Computed values

Within HISS, a (100) thin film of Ti2C (~10 Å thick) is found to have a density of states within about 0.2 eV of the Fermi level of 0.650 states/eV per atom.
A (110) slab of AgPt5 (P4/mmm, #123) (d_slab = 3.9 Å) was studied in DFT-r2SCAN, where its density of states within about 0.2 eV of the Fermi level equals 1.339 states/eV per atom.
Within r2SCAN+D4, Al3CuAg (I4mm, #107) is found to have a density of states within about 0.2 eV of the Fermi level of 0.319 states/eV per atom.
Within DFT (LDA), a (100) slab of Sc5GeTe4 (I4/m, #87) (d_slab = 18.2 Å) is found to have a density of states within about 0.2 eV of the Fermi level of 0.608 states/eV per atom.
Within HISS, a (100) slab of PdZr2Si2 (Immm, #71) (d_slab = 5.7 Å) is found to have a density of states within about 0.2 eV of the Fermi level of 0.453 states/eV per atom.
Within DFT-PBEsol, a (11-20) slab of AlCrTiC (P-6m2, #187) (d_slab = 4.4 Å) is found to have a density of states within about 0.2 eV of the Fermi level of 0.595 states/eV per atom.
Within DFT-PBEsol, a (10-11) slab of hexagonal close-packed Ti (d_slab = 19.8 Å) is found to have a density of states within about 0.2 eV of the Fermi level of 1.379 states/eV per atom.
Within r2SCAN+D3(BJ), a freestanding sheet of NbSiSe (P4/nmm, #129) (N = 2 layers) is found to have a density of states within about 0.2 eV of the Fermi level of 0.379 states/eV per atom.
Pt3W (Pmmn, #59) was studied in r2SCAN+SOC, where its density of states within about 0.2 eV of the Fermi level equals 0.608 states/eV per atom.
Within r2SCAN-L, InTa2Se2S2 (Imm2, #44) is found to have a density of states within about 0.2 eV of the Fermi level of 0.386 states/eV per atom.
The (10-11) surface of Pd4Cu3Al2 (P-3m1) (9.9 Å film) was studied in BEEF-vdW (remark: doubtful), where its density of states within about 0.2 eV of the Fermi level equals 0.415 states/eV per atom.
A (101) slab of Sn4PtIr (P4/mmm, #123) (d_slab = 11.1 Å) was studied in DFT-PBEsol, where its density of states within about 0.2 eV of the Fermi level equals 0.286 states/eV per atom.
Within DFT-HSE06, a (110) slab of AgY5 (P4/mmm, #123) (d_slab = 7.5 Å) is found to have a density of states within about 0.2 eV of the Fermi level of 1.347 states/eV per atom.
A (100) slab of GaNiRuV (I-4m2, #119) (d_slab = 5.7 Å) was studied in DFT (LDA), where its density of states within about 0.2 eV of the Fermi level equals 0.958 states/eV per atom.
Al3GaLa (I4mm, #107) was studied in WC, where its density of states within about 0.2 eV of the Fermi level equals 0.507 states/eV per atom.
A (0001) slab of Al3Rh2 (P-3m1, #164) (d_slab = 10.2 Å) was studied in HISS, where its density of states within about 0.2 eV of the Fermi level equals 0.406 states/eV per atom.